formula; space group; case; functional; remark; result
monoclinic Nd2PmRb3S6; C2/m, No. 12; -; r2SCAN+rVV10; 4f levels left out; "convex hull distance ΔE_hull 0.0 meV per atom; crystal density 4.22 g/cm3"
rhombohedral Pt2Te3; R-3m, No. 166; -; DFT-HSE06; -; theoretical band gap with SOC 0.00 eV
CaAg2HgBr6; R3; -; r2SCAN+rVV10 shifted to the HSE06 gap; -; "real part of the refractive index at 589 nm with the electric field perpendicular to c 2.21; refractive index along the c axis at 589 nm 2.20"
Cs2InCmI6; Fm-3m; -; r2SCAN+rVV10 shifted to the HSE06 gap; -; "direct contribution to the absorption coefficient at 589 nm 0.00 per μm; limiting efficiency of a 0.5-micrometre-thick solar cell based on the direct absorption spectrum 5.9 %"
trigonal H6NaSrY; P3, No. 143; -; DFT-r2SCAN; -; stiffness coefficient c15 1.7 GPa
trigonal AuIr2Mg6; P-3m1, No. 164; Ir-193 Moessbauer spectrometry; DFT-r2SCAN; -; isomer shift at Ir nuclei with respect to a metallic Ir absorber 0.47 mm/s
La2Ni3PdSn4; P-4m2; -; DFT-r2SCAN; -; "palladium 4d occupation number per atom 9.3; occupied Pd 4d band center relative to the Fermi level -3.35 eV; tin 5s occupation number per atom 1.4; occupied Sn 5s band center relative to the Fermi level -7.68 eV; tin 5p occupation number per atom 2.8; occupied Sn 5p band center relative to the Fermi level -2.84 eV"
Y3PtAl3Ge2; P-62m; -; DFT-r2SCAN; -; "plasma energy ħω_p 3.10 eV; RMS Fermi velocity 3.97 ×10⁵ m/s; product of electrical resistivity ρ and carrier mean free path λ 23.0 ×10⁻¹⁶ Ω m²; minimum plasma energy ħω_p 2.77 eV; largest intraband plasma frequency 3.25 eV; ρ × λ (best axis) 21.1 ×10⁻¹⁶ Ω m²"
monoclinic MgMn2O6W; P2_1/c, No. 14; -; r2SCAN+U; -; ΔE to next VB (same spin) 0.03 eV
monoclinic Al8CoCu2; C2/m, No. 12; -; DFT-r2SCAN; -; "imaginary part of the interband dielectric function at 0.5 eV 78; imaginary part of the interband dielectric function at 0.75 eV 73; imaginary part of the interband dielectric function at 1 eV 63; imaginary part of the interband dielectric function at 1.25 eV 52; imaginary part of the interband dielectric function at 1.5 eV 42; imaginary part of the interband dielectric function at 2 eV 30"
orthorhombic Br2ClRb3; Immm, No. 71; -; r2SCAN+rVV10; -; "hole effective mass along the b axis 2.2 m0; hole effective mass along [100] 3.9 m0; mh* (∥ c) 7.7 m0"
Pb2GeSbS5; Cmc21; -; r2SCAN+rVV10; -; "⟨V_Bader⟩(Pb) 23.8 Å3; ⟨V_Bader⟩(Ge) 14.7 Å3; ⟨V_Bader⟩(Sb) 22.0 Å3; ⟨V_Bader⟩(S) 26.3 Å3"